First-principles data

formula  symmetry  system  measured  method  remark  result
Nb2Ni2GeSi3  Pm, no. 6  -  -  WC  -  DOS within ~0.2 eV of EF 0.458 states/eV per atom
SnGe3  P3m1, no. 156  -  -  PW91  -  DOS within ~0.2 eV of EF 0.088 states/eV per atom
MnZn  Pm-3m, no. 221  -  Mn0.50Zn0.50 (alloy, β1, CsCl type, Pm-3m): ordered moment 3.4 μB (for Mn, canted, total Mn moment, neutron diffraction)  DFT-r2SCAN  -  DOS within ~0.2 eV of EF 0.474 states/eV per atom; ⟨vF⟩ 6.367 10⁵ m/s; spin polarization near EF -39.49 %; maximum local spin moment 3.770 Bohr magnetons
MnCuZn2  P4/mmm, no. 123  -  -  DFT (LDA)  -  DOS within ~0.2 eV of EF 0.530 states/eV per atom; ⟨vF⟩ 4.722 10⁵ m/s; spin polarization near EF -2.96 %; maximum local spin moment 2.300 Bohr magnetons
SnSTe  -  two-dimensional (2D) nanosheet  -  DFT-PBE  -  DOS within ~0.2 eV of EF 0.659 states/eV per atom
Hf2Ag  I4/mmm  on the lattice of Hf2Cu  -  DFT (LDA)  -  DOS within ~0.2 eV of EF 0.391 states/eV per atom; ⟨vF⟩ 4.960 10⁵ m/s
TaNbMo3  R3m, no. 160  uniaxially strained by +1.2% along [1-100]  -  DFT-PBE  -  DOS within ~0.2 eV of EF 0.532 states/eV per atom; strain energy 1.469 meV/atom; stress along the uniaxial loading direction (positive for tension) 2.583 GPa
Pt4GeSi3  R3, no. 146  in the unit cell of Ni4GeSi3  -  DFT-r2SCAN  -  DOS within ~0.2 eV of EF 0.217 states/eV per atom
CrSi  P213  +3% biaxial strain in the (001) plane  -  DFT-PBE  -  DOS within ~0.2 eV of EF 1.160 states/eV per atom
Ru2NbVN4  Cm, no. 8  biaxial ε∥ = +2.4%, (001) plane  -  DFT-PBE  -  DOS within ~0.2 eV of EF 0.567 states/eV per atom; strain energy 15.03 meV/atom; mean in-plane stress σ∥ (positive = tensile) 9.721 GPa
MoZr2Se6  C2/m, no. 12  -  -  rev-vdW-DF2  not the ground state  DOS within ~0.2 eV of EF 0.544 states/eV per atom; spin polarization near EF 13.24 %; maximum local spin moment 0.833 Bohr magnetons
AlRu  R-3m, no. 166  -  -  DFT (LDA)  -  DOS within ~0.2 eV of EF 0.725 states/eV per atom; ⟨vF⟩ 4.327 10⁵ m/s
Hf3Ge2  P4/mbm, no. 127  biaxial ε∥ = -3%, (110) plane  -  DFT-PBE  -  DOS within ~0.2 eV of EF 0.671 states/eV per atom
AlB2-type lutetium diboride  -  -  -  DFT-r2SCAN  -  DOS within ~0.2 eV of EF 0.262 states/eV per atom; ⟨vF⟩ 7.240 10⁵ m/s
CPb9  I-4, no. 82  -  -  DFT-r2SCAN  -  DOS within ~0.2 eV of EF 0.548 states/eV per atom
TiAu2  I4/mmm, no. 139  biaxial ε∥ = -0.8%, (001) plane  -  DFT-r2SCAN  -  DOS within ~0.2 eV of EF 0.446 states/eV per atom; ⟨vF⟩ 3.457 10⁵ m/s; spin polarization near EF 44.68 %; maximum local spin moment 0.459 Bohr magnetons; strain energy 1.682 meV/atom; mean in-plane stress σ∥ (positive = tensile) -1.917 GPa
NbSi4C3Ge2  P3m1, no. 156  -  -  rVV10  -  DOS within ~0.2 eV of EF 0.312 states/eV per atom
AuCuGe2  P-3m1, no. 164  biaxial ε∥ = +2%, (10-10) plane  -  DFT-PBE  -  DOS within ~0.2 eV of EF 0.372 states/eV per atom; ⟨vF⟩ 9.649 10⁵ m/s; strain energy 4.764 meV/atom; mean in-plane stress σ∥ (positive = tensile) 2.232 GPa
CsTaTe3  P63/mmc  -  -  r2SCAN+rVV10  -  DOS within ~0.2 eV of EF 0.345 states/eV per atom
CuGaO2 (copper gallium oxide)  P63/mmc, no. 194  in the unit cell of CuInO2  -  DFT-PBEsol  doubtful  DOS within ~0.2 eV of EF 0.064 states/eV per atom
MnPd  R-3m  -  MnPd (P4/mmm): ordered moment 4.4 μB (for Mn, neutron diffraction)  DFT (LDA)  not the ground state  DOS within ~0.2 eV of EF 0.812 states/eV per atom; ⟨vF⟩ 4.314 10⁵ m/s; spin polarization near EF -43.99 %; maximum local spin moment 3.708 Bohr magnetons
B32 lithium aluminide  -  biaxial ε∥ = +1.5%, (001) plane  -  DFT (LDA)  -  DOS within ~0.2 eV of EF 0.177 states/eV per atom; ⟨vF⟩ 5.660 10⁵ m/s
CrFeB8  P2/m  +2.4% biaxial strain in the (001) plane  -  DFT-PBEsol  doubtful: the average over energy may be far from the value at the Fermi level itself, and can even change the other way  DOS within ~0.2 eV of EF 0.196 states/eV per atom
VTaO4  I-4m2, no. 119  under biaxial strain of -3% in the (110) plane, other dimensions fixed  -  DFT-PBE  -  DOS within ~0.2 eV of EF 0.420 states/eV per atom; spin polarization near EF 89.77 %; maximum local spin moment 1.966 Bohr magnetons
LaZn5  P6/mmm, no. 191  -  -  PBEsol+SOC  -  DOS within ~0.2 eV of EF 0.389 states/eV per atom
HfWFe2  Pmmm, no. 47  in the unit cell of HfWRu2  -  LAK  -  DOS within ~0.2 eV of EF 0.838 states/eV per atom; ⟨vF⟩ 3.268 10⁵ m/s; spin polarization near EF 1.73 %; maximum local spin moment 2.644 Bohr magnetons
ScTaPd6  P4/mmm, no. 123  uniaxially strained by +4.5% along [001], zero transverse strain  -  PW91  doubtful  DOS within ~0.2 eV of EF 0.253 states/eV per atom
MnFeCo4Ni2  P3m1, no. 156  under biaxial strain of +2% in the (0001) plane, other dimensions fixed  -  DFT (LDA)  -  DOS within ~0.2 eV of EF 1.269 states/eV per atom; spin polarization near EF -25.73 %; maximum local spin moment 2.180 Bohr magnetons
SnGe  Pmna  +1% biaxial strain in the (001) plane, other dimensions held  -  DFT-r2SCAN  -  DOS within ~0.2 eV of EF 0.070 states/eV per atom; strain energy 1.824 meV/atom; mean in-plane stress σ∥ (positive = tensile) 1.163 GPa
B33 ZrNi  Cmcm, no. 63  under biaxial strain of -2.4% in the (001) plane, other dimensions fixed  -  DFT-PBEsol  -  DOS within ~0.2 eV of EF 0.717 states/eV per atom; ⟨vF⟩ 3.023 10⁵ m/s; strain energy 19.82 meV/atom; mean in-plane stress σ∥ (positive = tensile) -8.421 GPa
Zn2Ga2Te5  P-3m1, no. 164  -  -  DFT (LDA)  -  DOS within ~0.2 eV of EF 0.416 states/eV per atom
GePbCSn  P3m1  -  -  DFT (LDA)  -  DOS within ~0.2 eV of EF 0.305 states/eV per atom